DFT results

- CaAl2O4 (P21/m), -1.2% uniaxial strain along [100]: DFT (PBEsol) elastic strain energy 1.831 meV atom⁻¹, σ<sub>uniaxial</sub> (tensile > 0) -4.773 GPa
- ordered Sn<sub>0.2</sub>Ge<sub>0.8</sub> (No. 74), (100) biaxial strain, ε<sub>∥</sub> = +2.4%, ε<sub>⊥</sub> = 0: PET-OMat-S (machine-learned potential) elastic strain energy 10.92 meV atom⁻¹, mean in-plane normal stress in the tension-positive convention 2.666 GPa
- Ag<sub>2</sub>HgCl<sub>2</sub>Br<sub>2</sub> (No. 5), sheared by +3.38% between the [001] and [010] axes: MACE-MPA-0 (machine-learned potential) elastic strain energy 0.688 meV atom⁻¹, shearing stress (τ) 0.197 GPa
- In<sub>4</sub>Al<sub>2</sub>PSb<sub>5</sub> (No. 156), under biaxial strain of +3% in the (0001) plane: PET-OMat-S (machine-learned potential) elastic strain energy 15.61 meV atom⁻¹, mean in-plane normal stress in the tension-positive convention 2.442 GPa
- CdZn<sub>3</sub>Se<sub>2</sub>Te<sub>2</sub> (No. 6), under biaxial strain of -2.4% in the (010) plane: SOGGA elastic strain energy 9.596 meV atom⁻¹, mean in-plane normal stress in the tension-positive convention -2.336 GPa
- Al<sub>4</sub>SiGe<sub>3</sub>P<sub>4</sub> (No. 8), under biaxial strain of +2% in the (001) plane: MACE-MPA-0+D3(BJ) (machine-learned potential) elastic strain energy 8.513 meV atom⁻¹, mean in-plane normal stress in the tension-positive convention 3.200 GPa
- B1 InP, [111] axis strained by -2.25%, remaining dimensions unchanged: GFN1-xTB (tight binding) elastic strain energy 4.198 meV atom⁻¹, σ<sub>uniaxial</sub> (tensile > 0) -3.206 GPa
- SnPbGe<sub>3</sub>Si<sub>3</sub> (No. 6), under biaxial strain of -0.8% in the (001) plane: PBEsol0 elastic strain energy 2.164 meV atom⁻¹, mean in-plane normal stress in the tension-positive convention -1.804 GPa
- LiHfIrGe (No. 216), sheared by +4.5% between the [001] and [110] axes: PET-MAD-S 1.6 (machine-learned potential) elastic strain energy 8.143 meV atom⁻¹, shearing stress (τ) 3.853 GPa
- NaLuPo<sub>2</sub> (No. 166), uniaxial [11-20] strain of +1.6%: DFT (r2SCAN) elastic strain energy 1.411 meV atom⁻¹, σ<sub>uniaxial</sub> (tensile > 0) 0.851 GPa
- AuCd-type MoIr, under biaxial strain of +2% in the (001) plane: MACE-MPA-0 (machine-learned potential) elastic strain energy 24.23 meV atom⁻¹, mean in-plane normal stress in the tension-positive convention 12.35 GPa
- ZnAl2O4 spinel (Fd-3m), -1.5% biaxial strain in the (001) plane: rigid-ion Morse (force field) elastic strain energy 3.138 meV atom⁻¹, mean in-plane normal stress in the tension-positive convention -3.672 GPa
- SbTe<sub>5</sub> (No. 10), under biaxial strain of +2% in the (001) plane: HSEsol elastic strain energy 3.013 meV atom⁻¹, mean in-plane normal stress in the tension-positive convention 0.846 GPa
- In<sub>3</sub>Al<sub>2</sub>P<sub>3</sub>Sb<sub>2</sub> (No. 160), sheared by +0.75% between the [11-20] and [0001] axes: DFT (PBEsol) elastic strain energy 0.117 meV atom⁻¹, shearing stress (τ) 0.186 GPa
- InGaAlP<sub>3</sub> (No. 156), under biaxial strain of +1.5% in the (0001) plane: DFT (r2SCAN) elastic strain energy 5.272 meV atom⁻¹, mean in-plane normal stress in the tension-positive convention 2.519 GPa
- In<sub>6</sub>P<sub>3</sub>AsSb<sub>2</sub> (No. 156), [1-100] axis strained by -1.5%, remaining dimensions unchanged: DFT (PBEsol) elastic strain energy 1.739 meV atom⁻¹, σ<sub>uniaxial</sub> (tensile > 0) -1.362 GPa
- AgSO<sub>4</sub> (No. 2), (010) biaxial strain, ε<sub>∥</sub> = +3%, ε<sub>⊥</sub> = 0: PET-OMAD-S (machine-learned potential) elastic strain energy 4.177 meV atom⁻¹, mean in-plane normal stress in the tension-positive convention 1.511 GPa
- Si2CN4 (Aea2), +2.25% shear strain between [001] and [100]: r²SCAN+D3(BJ)-ATM elastic strain energy 1.844 meV atom⁻¹, shearing stress (τ) 2.005 GPa
- TiWCu (No. 129), under biaxial strain of +1.2% in the (110) plane: PET-MAD-S 1.6 (machine-learned potential) elastic strain energy 4.138 meV atom⁻¹, mean in-plane normal stress in the tension-positive convention 3.733 GPa
- 21R-SiC, uniaxial [1-100] strain of +3.6%: DFT (PBEsol) elastic strain energy 18.65 meV atom⁻¹, σ<sub>uniaxial</sub> (tensile > 0) 15.90 GPa
- Mg4Cd2TeSe5 (P1), +2% uniaxial strain along [001], other dimensions held: DFT (r2SCAN) elastic strain energy 2.597 meV atom⁻¹, σ<sub>uniaxial</sub> (tensile > 0) 1.460 GPa
- ferroelectric LiTaO<sub>3</sub>, (0001) biaxial strain, ε<sub>∥</sub> = +4.5%, ε<sub>⊥</sub> = 0: PET-OMat-S+D3(BJ) (machine-learned potential) elastic strain energy 33.49 meV atom⁻¹, mean in-plane normal stress in the tension-positive convention 9.774 GPa
- YTlSe<sub>2</sub> (No. 194), under biaxial strain of +2% in the (0001) plane: PET-OMat-S (machine-learned potential) elastic strain energy 5.246 meV atom⁻¹, mean in-plane normal stress in the tension-positive convention 1.397 GPa
- Ca<sub>2</sub>SnF<sub>8</sub> (No. 12), sheared by +0.75% between the [010] and [001] axes: MACE-MPA-0 (machine-learned potential) elastic strain energy 0.040 meV atom⁻¹, shearing stress (τ) 0.116 GPa
- ordered Mg<sub>0.5</sub>Zn<sub>0.5</sub>Te (No. 115), uniaxial [001] strain of +1.2%: PET-MAD-S 1.6 (machine-learned potential) elastic strain energy 0.514 meV atom⁻¹, σ<sub>uniaxial</sub> (tensile > 0) 0.439 GPa
- MgZnO2 (P-3m1), -0.5% uniaxial strain along [0001]: DFT (PBEsol) elastic strain energy 0.237 meV atom⁻¹, σ<sub>uniaxial</sub> (tensile > 0) -1.371 GPa
- Ba<sub>2</sub>HfZrO<sub>6</sub> (No. 225), under biaxial strain of -2% in the (001) plane: BEEF-vdW elastic strain energy 13.86 meV atom⁻¹, mean in-plane normal stress in the tension-positive convention -7.446 GPa
- Rh<sub>7</sub>Ga (No. 225), [001] axis strained by +2.4%, remaining dimensions unchanged: GFN1-xTB (tight binding) elastic strain energy 6.683 meV atom⁻¹, σ<sub>uniaxial</sub> (tensile > 0) 5.411 GPa
- Sr<sub>2</sub>HfO<sub>4</sub> (No. 55), under biaxial strain of -3% in the (001) plane: DFT (PBEsol) elastic strain energy 20.93 meV atom⁻¹, mean in-plane normal stress in the tension-positive convention -7.881 GPa
- In<sub>7</sub>Sn<sub>2</sub> (No. 162), (11-20) biaxial strain, ε<sub>∥</sub> = +1.6%, ε<sub>⊥</sub> = 0: HSE12s elastic strain energy 3.887 meV atom⁻¹, mean in-plane normal stress in the tension-positive convention 1.422 GPa
- YScIn2N4 (P4/mmm), +1.2% biaxial strain in the (001) plane: DFT (r2SCAN) elastic strain energy 3.804 meV atom⁻¹, mean in-plane normal stress in the tension-positive convention 3.812 GPa
- Ac<sub>4</sub>Se<sub>3</sub>STe<sub>2</sub> (No. 8), uniaxial [010] strain of -0.5%: DFT (PBEsol) elastic strain energy 0.112 meV atom⁻¹, σ<sub>uniaxial</sub> (tensile > 0) -0.212 GPa